Computed values

- alpha-silicon nitride in #159: GGA-PBE cell parameter a 7.834 Å, lattice parameter c 5.679 Å; vs experimental value: a = 7.766, c = 5.615 Å (trigonal)
- MgCd4O5 in C2/m, In substituting for Cd (site 2 of 2), 1 in 12: GGA-PBEsol cell parameter a 10.91 Å, length of lattice vector b 3.250 Å, lattice parameter c 8.049 Å, average distance from the impurity site to the 6 nearest atoms 2.222 Å, relative change in volume per atom 0.689 %
- CsAlO2 in I41/amd, Ge substituting for Al, under -1% of biaxial strain in the (001) plane, 1 in 8: GGA-PBEsol cell parameter a 5.685 Å, lattice parameter c 8.412 Å, average distance from the impurity site to the 4 nearest atoms 1.872 Å, relative change in volume per atom 2.198 %
- In2NAs in #31, sulfur on the arsenic site (S(As)), under +2.4% of biaxial strain in the (001) plane (on the ordered crystal's own axes), 25% S: GGA-PBE cell parameter a 3.961 Å, length of lattice vector b 7.225 Å, lattice parameter c 6.226 Å, average distance from the impurity site to the 4 nearest atoms 2.683 Å, relative change in volume per atom -0.263 %